Calculations on the reaction BCl3 → BCl2* + Cl* (dissociative adsorption) on bare Rh(111) (0.99 nm² cell) with rev-vdW-DF2//r2SCAN+rVV10 (remark: r2SCAN+rVV10 missed its lab check on barriers; its electronic state is in doubt; r2SCAN+rVV10's magnetism here may be an artefact) yield an activation energy from the adsorbed state of 0.07 eV, a ΔE_TS with reactants at infinite separation as reference of -1.32 eV and a barrier for the reverse reaction of 0.75 eV.